Simulation summary

Mg2Hg4S2TeSe3 (P1); r2SCAN; G_VRH 15.09 GPa; Young's modulus (Voigt–Reuss–Hill average) 41.11 GPa; ΔE_mix vs. Cm MgHg2STe2 and Cm MgHg2SSe2 -2.293 meV/atom; Poisson's ratio from the Hill-averaged bulk and shear moduli 0.362; vL (polycrystal) 3.327 km/s; isotropic aggregate VS 1.548 km/s
Al2InGa3As2Sb4 (C2); SevenNet-l3i5 (machine-learned potential); G_VRH 9.29 GPa; Young's modulus (Voigt–Reuss–Hill average) 26.28 GPa; highest Gamma-point phonon wavenumber of the calculated cell 232.8 cm^-1; Poisson's ratio from the Hill-averaged bulk and shear moduli 0.414; vL (polycrystal) 3.247 km/s; isotropic aggregate VS 1.242 km/s
CaMgYZn(110) surface (P4mm), 5.0 Å thin film; PBEsol; N(E) within ~0.2 eV of EF 0.780 states/eV per atom
RhBiS2 (R-3m), Se-for-S substitution, 1/14 substitution; r2SCAN; lattice parameter along the a axis 3.546 Å; length of lattice vector c 24.28 Å; mean distance between the dopant and its 3 nearest neighbours 2.457 Å; change in cell volume per atom 0.862 %
FeCoNi (Pnma); PBEsol+DMFT; calculated energy gap 0.00 eV
SrTeO4 (P2/c); r2SCAN; hole effective mass (harmonic mean over directions) 2.565 m₀
Ag2CdSiS4 (Pmn2_1), W-for-Cd substitution, 1/4 substitution; BEEF-vdW (remark: doubtful: it includes the strain energy of another functional's geometry); energy of substitution 4.10 eV
Al2PAs (R-3m), Sb-for-As substitution, dopant: Sb, 25%; LDA; N(E) within ~0.4 eV of EF 0.298 states/eV per atom
BaSr2Au3O6 (C2/m); r2SCAN+D3(BJ)-ATM; calculated energy gap 0.00 eV
Sr2Ag4TeS3 (Amm2); HSE06 (remark: doubtful: the cell and its end members may not have kept one structure); ΔE_mix vs. I4/mmm SrAg2Te2 and I4/mmm SrAg2S2 24.57 meV/atom
Ti2Si(10-10) surface (P-62m), 5.9 Å thin film; GAM; N(E) within ~0.2 eV of EF 1.672 states/eV per atom
Ba6PtSb2 (P31m), Pb-for-Sb substitution, 1/6 substitution; r2SCAN+SOC (remark: doubtful: it includes the strain energy of another functional's geometry); energy of substitution 0.99 eV
Cs2GeF2Cl4 (I4/mmm), (100) surface, 14.0 Å film; r2SCAN; surface energy per unit area 0.12 J/m^2
SrWO4 (C2/c), Bi-for-W substitution, 1/4 substitution; PBEsol (remark: doubtful: it relaxed to a cell whose proportions differ from the given one's by over 8%); cell spin magnetic moment 1 Bohr magnetons; largest local magnetic moment (spin contribution) 0.142 Bohr magnetons
NbSi3C4 (Pm), neutral antisite C on the Si sublattice (site 1 of 6), 32-atom host supercell; r2SCAN; average outward displacement of the defect's nearest neighbors -0.178 Å; maximum atomic displacement in the host lattice 0.213 Å
Co2AlSi2 (P-3m1), Pt-for-Al substitution, 1/6 substitution; PET-OMAD-S (machine-learned potential); energy of substitution 1.34 eV
U2Fe2Sn(100) surface (P4/mbm), 7.2 Å thin film; LDA; work function φ 3.52 eV
RuIr4 (I4/m), (110) surface, 17.1 Å film; HSE12; calculated energy gap 0.00 eV
ZrAgAl (P6_3/mmc); r2SCAN; lattice parameter along the a axis 4.530 Å; length of lattice vector c 6.293 Å
Ba4MgIn (P4/mmm); r2SCAN; lattice parameter along the a axis 4.347 Å; length of lattice vector c 15.63 Å; crystallographic density Dx 3.871 g/cm3; average nearest-neighbor distance 3.693 Å; shortest interatomic distance 3.646 Å
WMo2Ge6 (Immm), (010) surface, 8.2 Å film; r2SCAN+SOC; N(E) within ~0.2 eV of EF 0.582 states/eV per atom
Ga6AlAsSb6 (Imm2), neutral antisite Al on the Sb sublattice (site 3 of 3), 28-atom host supercell; HSE06; calculated largest spacing between adjacent energy levels near the Fermi level 0.315 eV; calculated energy separation between the highest filled and lowest empty states 0.000 eV
L12 MnNi3 (Pm-3m), Pd substituting for Mn, 1 in 8; AM05; N(E) within ~0.4 eV of EF 1.307 states/eV per atom; spin polarization near the Fermi level 4.34 %; cell spin magnetic moment 33.05 Bohr magnetons; largest local magnetic moment (spin contribution) 3.064 Bohr magnetons
Y2ZnAl (Amm2), neutral antisite Zn on the Al sublattice, 24-atom cell, chemical potentials of the pure elements; PET-MAD-S 1.6 (machine-learned potential); formation enthalpy 0.14 eV
Y8GeAs4S3 (R-3m), Sb-for-As substitution (site 2 of 2), 1/8 substitution; PBEsol; N(E) within ~0.4 eV of EF 0.249 states/eV per atom
SrVO3 (P2_1/m); PBEsol; largest local magnetic moment (spin contribution) 0.769 Bohr magnetons
Ga6PAs2Sb3 (P1), Te-for-Sb substitution (site 3 of 3), 1/6 substitution; HSE06 (remark: doubtful: it includes the strain energy of another functional's geometry); energy of substitution 0.42 eV
BaAu2Sn (P6_3/mmc), Ge-for-Sn substitution, 1/8 substitution; HSE06; energy of substitution 0.50 eV
palmierite-type Ba3Nb2O8 (R-3m), Lu substituting for Ba (6-fold site), 1 in 12; PET-OMat-S+D3(BJ) (machine-learned potential); energy of substitution -0.36 eV
Sc4Cu2ZnAl(11-20) surface (R-3m), 11.6 Å thin film; HSE06; calculated energy gap 0.00 eV
Sn3Se4 (R-3m); r2SCAN; N(E) within ~0.4 eV of EF 0.414 states/eV per atom
CaCoCuGe2 (I-4m2), neutral antisite Ge on the Co sublattice, 25-atom host supercell; r2SCAN (remark: doubtful); cell spin magnetic moment 5.139 Bohr magnetons